Calculated properties

KSnSb [P6$_{3}$mc, #186] was studied in r²SCAN+rVV10 and r²SCAN, where its strongest infrared line equals 122 cm-1, its strongest infrared line's intensity equals 83.2 km/mol, its total infrared intensity equals 195 km/mol and its highest polar longitudinal frequency equals 178 cm-1.
weberite-type Ho$_{3}$TaO$_{7}$ was studied in r2SCAN, where its elastic constant (C11) equals 196 GPa, its elastic constant (C12) equals 83.1 GPa, its elastic constant (C13) equals 115 GPa, its elastic constant (C22) equals 312 GPa, its elastic constant (C23) equals 117 GPa and its elastic constant (C33) equals 331 GPa.
Within r2SCAN, orthorhombic AgGaS$_{2}$ is found to have a largest Pockels coefficient of 3.31 pm/V, a largest n3r of 52.0 pm/V and a largest n3r over the permittivity along the field of 5.74 pm/V.
beta-SnF$_{2}$ was studied in r2SCAN, where its highest phonon frequency equals 511 cm-1 and its highest longitudinal phonon frequency at gamma equals 511 cm-1.